Simulation summary

RbAgMnCl$_{4}$ (No. 11) by HSE06 -> sizes of the largest moments within atomic spheres (Mn) 4.31 μB
ZnNiVO$_{4}$ (No. 74) by HSE06 -> sizes of the largest moments within atomic spheres (Ni) 1.69 μB, sizes of the largest moments within atomic spheres (V) 0.82 μB
Ag$_{5}$Bi$_{2}$F$_{12}$ (No. 12) by HSE06 -> sizes of the largest moments within atomic spheres (Ag) 0.49 μB, sizes of the largest moments within atomic spheres (F) 0.11 μB
LiPbWF$_{8}$ (No. 82) by HSE06 -> sizes of the largest moments within atomic spheres (W) 0.50 μB